Calculated properties

Q: What does transition-state theory on rev-vdW-DF2//r2SCAN+rVV10 give for the reaction O-H* + HfCp(NMe2)3 → O-Hf(C5H5)(NMe2)2* + HNMe2 (HfCp(NMe2)3 = (cyclopentadienyl)tris(dimethylamido)hafnium) at a full inhibitor layer of 2,2,6,6-tetramethyl-3,5-heptanedione (enol) (bound by Hthd + OH* → C11H19O2* + H2O; 1.7 per nm²), less one molecule per cell, on a-HfO₂ slab with 6.7 surface OH per nm² (10 Pa gas pressure, 1.19 nm² cell) (remark: not checked against measurements; one patch of a glass that a learned potential made; with estimated vibrations)?
A: The Arrhenius activation energy of the surface reaction starting from the adsorbed state at 250 °C is 0.32 eV, the base-10 logarithm of the unimolecular rate constant from the adsorbed state in s⁻¹ at 250 °C is 7.9, the common logarithm of the rate coefficient for the reverse process (per second) at 250 °C is 10.6 and the log10 of the reactive sticking coefficient at 250 °C is -3.6.

Task: estimate the transition-state theory on rev-vdW-DF2//r2SCAN+rVV10 result for the reaction [C6H6N]* + Ru(dmbd)(CO)3 → [C6H6N]Ru(dmbd)(CO)2* + CO (Ru(dmbd)(CO)3 = tricarbonyl(2,3-dimethylbutadiene)ruthenium) at a full inhibitor layer of aniline (bound by aniline → C6H6N* + ½ H2; 4.5 per nm²), less one molecule per cell, on clean TiN(100) surface (10 Pa gas pressure, 1.78 nm² cell) (remark: not checked against measurements; an unconfirmed saddle; with estimated vibrations).
Answer: Arrhenius activation energy of the surface reaction starting from the adsorbed state at 250 °C 2.36 eV, base-10 logarithm of the unimolecular rate constant from the adsorbed state in s⁻¹ at 250 °C -9.7, common logarithm of the rate coefficient for the reverse process (per second) at 250 °C 3.0 and log10 of the reactive sticking coefficient at 250 °C -26.9

Task: estimate the transition-state theory on r2SCAN+rVV10 result for the reaction AsH3 → AsH2* + H* (with the H going to the surface's O, opening one of the surface's Si-O bonds) on a-SiO₂ slab with 4.1 surface OH per nm² (10 Pa gas pressure, 1.45 nm² cell) (remark: this method missed its lab check on sticking probabilities; one patch of a glass that a learned potential made; the slab has a lower form).
Answer: Arrhenius activation energy of the surface reaction starting from the adsorbed state at 250 °C 2.18 eV, log10 of the forward prefactor in s⁻¹ at 250 °C, with the adsorbed state as the initial state 12.0, base-10 logarithm of the unimolecular rate constant from the adsorbed state in s⁻¹ at 250 °C -9.0, common logarithm of the rate coefficient for the reverse process (per second) at 250 °C 2.2 and base-10 logarithm of the per-site forward rate in s⁻¹ at 250 °C, assuming no reverse reaction -16.3

Q: What does transition-state theory on r2SCAN+rVV10 give for the reaction Ru(C6H6)(chd) → C12H13Ru* + H* (by C-H scission; Ru(C6H6)(chd) = (benzene)(1,3-cyclohexadiene)ruthenium) at a full inhibitor layer of aniline (bound by aniline → C6H6N* + ½ H2; 1.9 per nm²) on bare Ru(0001) (1.57 nm² cell, gas at 10 Pa) (remark: not checked against measurements; a spectator ligand has slipped on or left its metal; an unconfirmed saddle; the top may be a constrained point on the way into the layer; with estimated vibrations)?
A: The Arrhenius activation energy of the surface reaction starting from the adsorbed state at 250 °C is 0.86 eV, the log10 of the forward prefactor in s⁻¹ at 250 °C, with the adsorbed state as the initial state is 12.9, the base-10 logarithm of the unimolecular rate constant from the adsorbed state in s⁻¹ at 250 °C is 4.6, the common logarithm of the rate coefficient for the reverse process (per second) at 250 °C is 10.4 and the log10 of the reactive sticking coefficient at 250 °C is -4.2.